First-principles data

## alpha-cristobalite SiO₂ (101) surface, single silanol coverage 4.9 /nm², reaction O-Hf(C5H5)2Me* + H2O → O-Hf(C5H5)2(OH)* + CH4 (co-reactant's ligand exchange; following O-H* + HfCp2Me2 → O-Hf(C5H5)2Me* + CH4; the grafted Hf is bonded to one O of the surface), surface supercell of 1.63 nm²
rev-vdW-DF2//r2SCAN+rVV10 results
remark: not checked against measurements
adsorption energy before reaction (negative if bound): -0.65 eV
reaction energy (from the separated reactants to the separated products): -1.74 eV
reaction energy (from the separated reactants to the adsorbed products, before desorption): -1.92 eV
desorption energy of the gaseous product: 0.18 eV